Calculated properties

CsMg(NH)(NH₂) [No. 62] by r2SCAN+rVV10 -> energy of formation -0.6 eV/atom